Simulation summary

Crystal	Case	Theory	Remark	Result
quartz-type germanium oxide	B substituting for Ge (B_Ge), charge +1, spin 1, about C1 symmetry, nucleus: O with 1 B at 1.48 Å and 1 Ge at 1.83 Å, 2.4 Å from the atom with the most spin	hybrid DFT (HSE06)	a lower, rearranged state exists	smallest-magnitude principal value of the ¹⁷O hyperfine tensor 22.2 MHz; principal component of A(¹⁷O) with the second-largest magnitude 23.6 MHz; ¹⁷O A-tensor eigenvalue of largest magnitude -112 MHz; core contribution to the ¹⁷O Fermi contact term 38.3 MHz
Si–H bond scission by OH⁻(aq) in the SiGe model cluster SiH(GeH3)2–H	3 extra explicit H2O, [etchant] = 1 M, associative pathway	ωB97M-V/SMD//B3LYP-D4	this method missed its lab check	Δ‡G at 25 °C (greatest increase from the reactants or any preceding local minimum) 71.3 kJ mol⁻¹; log10(k_Eyring/s⁻¹) per bond at 25 °C with 1 mol/L etchant 0.3; log10 k_Eyring (second order, per bond, k in L mol⁻¹ s⁻¹, dilute limit, 25 °C) 0.3
CO2 on the Si-terminated (111) surface of CoSi2	-	r2SCAN+rVV10//rev-vdW-DF2	the same calculation in rev-vdW-DF2 missed its lab check on binding energies	adsorption Gibbs free energy ΔG_ads(T, p) at T = 200 °C and p = 10 Pa, harmonic approximation 0.31 eV; adsorption Gibbs free energy ΔG_ads(T, p) at T = 300 °C and p = 10 Pa, harmonic approximation 0.56 eV; adsorption Gibbs free energy ΔG_ads(T, p) at T = 400 °C and p = 10 Pa, harmonic approximation 0.81 eV
non-crystalline HfO2 with 6.7 surface OH groups per square nanometer	reaction [C2H5O]* + MoO2Cl2 → Cl* + [C2H5O]MoO2Cl at a full inhibitor layer of ethanol (bound by EtOH + OH* → C2H5O* + H2O; 5.9 per nm²), 1.19 nm² surface unit cell, gas-phase pressure of 10 Pa	transition-state theory on HSE06-D3(BJ)//r2SCAN+rVV10	not checked against measurements; from a constrained structure, not a true saddle; in the adsorbed product the ligand only bridges to the surface; one patch of a glass that a learned potential made; the constraint may raise the top; with estimated vibrations	log10 of the back-reaction rate constant in s⁻¹ at 400 °C 11.9
gaseous Sb(OMe)3	name: trimethoxoantimony	r2SCAN-D4//ωB97X-D3(BJ)	not checked against measurements	vertical IE 9.11 eV; adiabatic ionisation energy 8.84 eV; EA_ad 0.37 eV; vertical detachment energy (VDE) of the anion 1.93 eV
SiO2 on the polar faces of 4H-SiC (model 4)	Si atom (bonded to 3 O at 1.61 to 1.67 Å and 1 C at 1.85 Å; 0.9 Å into the amorphous SiO2 from the interface at the C face (000-1) of 4H-SiC) in a stack	PBEsol ΔSCF on HSE06 geometries	atoms' shifts narrowly missed their lab check; one small model of the interface; the frozen core made Si's shifts 12% too large in test molecules; includes this model's interface dipole	Si 2p BE shift (reference: mean peak position inside the 4H-SiC) 1.71 eV; initial-state component of the Si 2p BE shift (vs. mean BE inside the 4H-SiC) 0.91 eV; screening contribution to the Si 2p binding energy shift relative to the average in the 4H-SiC interior 0.80 eV
near-interface oxygen vacancy in a-Al2O3/a-InGaZnO4	within non-crystalline InGaZnO4, 2.4 Å from interface no. 1	DFT (r2SCAN)	one site in one model; one charge is only metastable; the glass itself may hold the carrier; a nearby site is lower; a lower state of another sort isn't counted; a lower structure may be missing; the same calculation in HSE06 missed its lab check	E(+2/+1) − EV, with EV of amorphous InGaZnO4 2.03 eV; E(+2/0) − EV, with EV of amorphous InGaZnO4 1.74 eV
boron at a coherent Σ3 (111)[1-10] twin boundary in face-centered cubic copper	at interstitial sites, 6.02 atoms nm⁻² of solute	r2SCAN + Landauer transport	this method missed its lab check on pure metals' clean boundaries; the solute hardly binds there; the solute's site lies off the boundary plane; may not be converged	solute-induced increase in specific grain boundary resistance 0.279 fΩ m²; specific resistance 0.304 fΩ m²; average electron reflection coefficient 25.3 %; Landauer conductance per unit area 0.8333 ×10¹⁵ S/m²